Crystal, Case, Method, Remark, Result
amorphous indium gallium zinc oxide with an atomic ratio of In:Ga:Zn = 2:1:3, "O atom (bonded to 1 In, 1 Ga and 1 Zn; 3.99 Å from the defect) at an O vacancy holding two H (charge +2; as one H on metal and a hydroxyl; the missing O was bonded to 3 In and 1 Zn; nearest metals In at 2.0 Å, Zn at 2.3 Å, In at 2.4 Å, In at 2.8 Å and Zn at 2.8 Å)", HSE06 on r2SCAN geometries, such values missed their lab check; a learned potential made the glass, nuclear quadrupole coupling constant C_Q of ¹⁷O 4.19 MHz
amorphous In-Ga-Zn oxide (In:Ga:Zn = 2:3:1), "O atom (bonded to 3 In and 1 Zn at 1.94 to 2.26 Å), defect-free, quenched sample 3", r2SCAN with semicore states, such values missed their lab check; a learned potential made the glass, nuclear quadrupole coupling constant C_Q of ¹⁷O -0.91 MHz
amorphous Ga2O3, "O atom (bonded to 3 Ga; 2.84 Å from the defect) at an O vacancy holding one H (charge +1; as H on metal; the missing O was bonded to 3 Ga; nearest metals Ga at 1.9 Å, Ga at 2.1 Å, Ga at 2.1 Å, Ga at 3.0 Å and Ga at 3.2 Å)", DFT-r2SCAN, such values missed their lab check; a learned potential made the glass, nuclear quadrupole coupling constant C_Q of ¹⁷O 5.55 MHz; ηQ 0.24
amorphous Ga-Zn-O with Ga:Zn = 1:1, "O atom (bonded to 2 Ga and 1 Zn; 3.69 Å from the defect) at interstitial H (charge +1; as a hydroxyl; nearest metals Ga at 2.4 Å, Zn at 2.4 Å, Ga at 2.7 Å, Ga at 2.7 Å and Zn at 2.9 Å)", HSE06 on r2SCAN geometries, such values missed their lab check; a learned potential made the glass; includes a lasting rearrangement of the glass, nuclear quadrupole coupling constant C_Q of ¹⁷O 5.93 MHz
amorphous In-Zn-O with In:Zn = 5:1, "O atom (bonded to 2 In and 1 Zn at 1.92 to 2.21 Å), defect-free, quenched sample 6", LAK on r2SCAN geometries, such values missed their lab check; a learned potential made the glass, nuclear quadrupole coupling constant C_Q of ¹⁷O 1.91 MHz
amorphous In-Ga-Zn oxide (In:Ga:Zn = 3:2:1), "O atom (bonded to 3 Ga at 1.88 to 2.05 Å), defect-free, quenched sample 3", LAK on r2SCAN geometries, such values missed their lab check; a learned potential made the glass, nuclear quadrupole coupling constant C_Q of ¹⁷O 4.62 MHz
amorphous In-Zn-O with In:Zn = 1:2, "O atom (bonded to 2 In and 2 Zn; 3.85 Å from the defect) at interstitial H (charge -1; as H on metal; nearest metals Zn at 1.8 Å, In at 1.9 Å, In at 2.3 Å, Zn at 2.8 Å and Zn at 3.2 Å)", HSE06 on r2SCAN geometries, such values missed their lab check; a learned potential made the glass; usually not the lowest form at this charge; includes a lasting rearrangement of the glass, nuclear quadrupole coupling constant C_Q of ¹⁷O -2.60 MHz
amorphous In-Ga-O with In:Ga = 1:2, "O atom (bonded to 4 Ga; to 3 Ga without the defect; 3.19 Å from the defect) at an O vacancy holding one H (charge -1; as H on metal; the missing O was bonded to 2 Ga; nearest metals Ga at 1.4 Å, Ga at 1.7 Å, Ga at 2.6 Å, In at 2.9 Å and In at 3.5 Å)", HSE06 on r2SCAN geometries, "such values missed their lab check; a learned potential made the glass; metals trap two of the electrons, and in HSE06 such forms are almost never as stable as charge +1", nuclear quadrupole coupling constant C_Q of ¹⁷O -3.98 MHz
amorphous indium gallium zinc oxide with an atomic ratio of In:Ga:Zn = 1:4:1, "O atom (bonded to 2 Ga and 2 Zn; 2.82 Å from the defect) at an O vacancy (charge 0; the missing O was bonded to 2 Ga and 1 Zn; nearest metals Ga at 1.5 Å, Ga at 1.6 Å, Zn at 2.2 Å, Zn at 3.6 Å and Zn at 3.6 Å)", HSE06 on r2SCAN geometries, such values missed their lab check; a learned potential made the glass, nuclear quadrupole coupling constant C_Q of ¹⁷O 3.18 MHz
amorphous In-Ga-O with In:Ga = 1:5, "O atom (bonded to 3 Ga; 3.20 Å from the defect) at interstitial H (charge -1; as H on metal; nearest metals Ga at 1.6 Å, Ga at 2.3 Å, Ga at 2.4 Å, Ga at 2.9 Å and In at 3.2 Å)", HSE06 on r2SCAN geometries, such values missed their lab check; a learned potential made the glass; usually not the lowest form at this charge, nuclear quadrupole coupling constant C_Q of ¹⁷O 4.10 MHz
InGaZnO4 quenched into the amorphous state at 3 K ps⁻¹, "O atom (bonded to 1 In, 1 Ga and 1 Zn; 3.31 Å from the defect) at an O vacancy with one H 2.1 Å away (charge -1; as H on metal; the missing O was bonded to 2 In, 1 Ga and 1 Zn; the metals nearest to the vacant site are In at 1.3 Å, In at 2.1 Å, Ga at 2.3 Å, Zn at 2.7 Å and Ga at 3.4 Å)", LAK on r2SCAN geometries, "such values missed their lab check; a learned potential made the glass; metals trap two of the electrons, and in HSE06 such forms are almost never as stable as charge +1", nuclear quadrupole coupling constant C_Q of ¹⁷O 4.02 MHz
amorphous indium gallium zinc oxide with an atomic ratio of In:Ga:Zn = 1:2:1, "O atom (bonded to 2 In, 1 Ga and 1 Zn; 3.03 Å from the defect) at interstitial H (charge -1; as a hydroxyl; nearest metals Ga at 2.5 Å, Ga at 2.5 Å, Ga at 2.8 Å, In at 2.8 Å and In at 3.0 Å)", DFT-r2SCAN, "such values missed their lab check; a learned potential made the glass; it may ionize in a larger cell; metals trap two of the electrons, and in HSE06 such forms are almost never as stable as charge +1; includes a lasting rearrangement of the glass", nuclear quadrupole coupling constant C_Q of ¹⁷O -1.79 MHz; ηQ 0.66
amorphous indium gallium zinc oxide with an atomic ratio of In:Ga:Zn = 3:1:1, "O atom (bonded to 3 In; 3.81 Å from the defect) at an O vacancy holding one H (charge +1; as H on metal; the missing O was bonded to 4 In; nearest metals In at 2.1 Å, In at 2.2 Å, In at 2.6 Å, In at 2.6 Å and In at 3.7 Å)", HSE06 on r2SCAN geometries, such values missed their lab check; a learned potential made the glass, nuclear quadrupole coupling constant C_Q of ¹⁷O 5.82 MHz
amorphous In-Ga-Zn oxide (In:Ga:Zn = 2:1:2), "O atom (bonded to 2 In and 2 Zn; 2.81 Å from the defect) at interstitial H (charge +1; as a hydroxyl; nearest metals Zn at 2.4 Å, Zn at 2.5 Å, Zn at 2.5 Å, In at 2.6 Å and In at 3.0 Å)", LAK on r2SCAN geometries, such values missed their lab check; a learned potential made the glass; includes a lasting rearrangement of the glass, nuclear quadrupole coupling constant C_Q of ¹⁷O 2.58 MHz
amorphous Ga-Zn oxide (Ga:Zn = 2:1), "O atom (bonded to 1 Ga and 2 Zn; 2.68 Å from the defect) at an O vacancy with one H 3.4 Å away (charge +1; as H on metal; the missing O was bonded to 2 Ga and 1 Zn; the metals nearest to the vacant site are Ga at 1.7 Å, Ga at 2.0 Å, Zn at 2.1 Å, Ga at 3.3 Å and Zn at 3.4 Å)", LAK on r2SCAN geometries, such values missed their lab check; a learned potential made the glass, nuclear quadrupole coupling constant C_Q of ¹⁷O 5.04 MHz
amorphous In-Ga-O with In:Ga = 2:1, "O atom (bonded to 3 In at 2.03 to 2.11 Å) (the higher in coupling of 2 such), defect-free, quenched sample 7", LAK on r2SCAN geometries, such values missed their lab check; a learned potential made the glass, nuclear quadrupole coupling constant C_Q of ¹⁷O 5.05 MHz
amorphous indium gallium zinc oxide with an atomic ratio of In:Ga:Zn = 1:1:2, "O atom (bonded to 1 In, 1 Ga and 1 Zn; 3.34 Å from the defect) at an O vacancy (charge 0; the missing O was bonded to 2 In, 1 Ga and 1 Zn; nearest metals Ga at 1.6 Å, In at 1.9 Å, Zn at 2.3 Å, In at 2.7 Å and Ga at 3.0 Å)", DFT-r2SCAN, such values missed their lab check; a learned potential made the glass; includes a lasting rearrangement of the glass, nuclear quadrupole coupling constant C_Q of ¹⁷O 5.60 MHz; ηQ 0.27
amorphous Ga-Zn oxide (Ga:Zn = 5:1), "O atom (bonded to 3 Ga; 2.72 Å from the defect) at interstitial H (charge +1; as a hydroxyl; nearest metals Ga at 2.4 Å, Ga at 2.5 Å, Ga at 2.9 Å, Ga at 3.1 Å and Zn at 3.3 Å)", DFT-r2SCAN, such values missed their lab check; a learned potential made the glass, nuclear quadrupole coupling constant C_Q of ¹⁷O 5.77 MHz; ηQ 0.27
amorphous form of In2O3, "O atom (neighbours In at 2.13 Å (which has 4 O), In at 2.16 Å (6 O), In at 2.19 Å (5 O); 2.75 Å from the defect) at interstitial H (charge -1; as H on metal; nearest metals In at 1.8 Å, In at 2.0 Å, In at 3.1 Å, In at 3.2 Å and In at 3.2 Å)", DFT-r2SCAN, such values missed their lab check; a learned potential made the glass; usually not the lowest form at this charge, nuclear quadrupole coupling constant C_Q of ¹⁷O 4.28 MHz; ηQ 0.55
amorphous In-Zn oxide (In:Zn = 2:1), "O atom (bonded to 4 In; 2.80 Å from the defect) at an O vacancy holding one H (charge +1; as H on metal; the missing O was bonded to 3 In; nearest metals In at 1.7 Å, In at 2.0 Å, In at 3.3 Å, Zn at 3.5 Å and In at 3.6 Å)", HSE06 on r2SCAN geometries, such values missed their lab check; a learned potential made the glass; includes a lasting rearrangement of the glass, nuclear quadrupole coupling constant C_Q of ¹⁷O 2.45 MHz
amorphous Ga-Zn-O with Ga:Zn = 1:5, "O atom (bonded to 4 Zn; 2.93 Å from the defect) at interstitial H (charge -1; as a hydroxyl; nearest metals Zn at 2.3 Å, Zn at 2.3 Å, Ga at 2.4 Å, Zn at 2.4 Å and Zn at 2.6 Å)", LAK on r2SCAN geometries, "such values missed their lab check; a learned potential made the glass; it may ionize in a larger cell; metals trap two of the electrons, and in HSE06 such forms are almost never as stable as charge +1", nuclear quadrupole coupling constant C_Q of ¹⁷O 1.64 MHz
amorphous indium gallium zinc oxide with an atomic ratio of In:Ga:Zn = 1:3:6, "O atom (bonded to 1 In, 1 Ga and 2 Zn; 2.70 Å from the defect) at interstitial H (charge -1; as H on metal; nearest metals Zn at 1.7 Å, Ga at 1.9 Å, Ga at 2.8 Å, In at 2.8 Å and Zn at 2.9 Å)", LAK on r2SCAN geometries, such values missed their lab check; a learned potential made the glass; usually not the lowest form at this charge, nuclear quadrupole coupling constant C_Q of ¹⁷O 1.70 MHz
amorphous indium gallium zinc oxide with an atomic ratio of In:Ga:Zn = 10:1:1, "O atom (bonded to 4 In at 2.09 to 2.33 Å), defect-free, quenched sample 5", r2SCAN with semicore states, such values missed their lab check; a learned potential made the glass, nuclear quadrupole coupling constant C_Q of ¹⁷O -2.26 MHz